DFT results

reaction Ru(dmpd)* → Ru(CH3C(CH)CHC(CH2)CH3)* + H* on Ru(10-15), dmpd: 2,4-dimethylpentadienyl; non-spin-polarized r2SCAN+rVV10//rev-vdW-DF2 in VASP (remark: the same calculation in rev-vdW-DF2 missed its lab check; these minima needn't be the lowest); forward barrier height from the neighbouring reactant-side minimum to the transition state: 0.306 eV; reverse barrier height measured from the first local minimum past the saddle point: 0.690 eV
reaction Ir(MeCp)* → Ir(cyclo[C(CH2)CHCHCHCH])* + H* on Ir(111); non-spin-polarized r2SCAN+rVV10//rev-vdW-DF2 (remark: the same calculation in rev-vdW-DF2 missed its lab check; these minima needn't be the lowest); forward barrier height from the neighbouring reactant-side minimum to the transition state: 1.023 eV; reverse barrier height measured from the first local minimum past the saddle point: 0.066 eV
the reaction AlCl3* → AlCl2* + Cl* on Mo(111); non-spin-polarized r2SCAN+rVV10//rev-vdW-DF2 (remark: the same calculation in rev-vdW-DF2 missed its lab check; these minima needn't be the lowest); forward barrier height from the neighbouring reactant-side minimum to the transition state: 0.294 eV; reverse barrier height measured from the first local minimum past the saddle point: 0.300 eV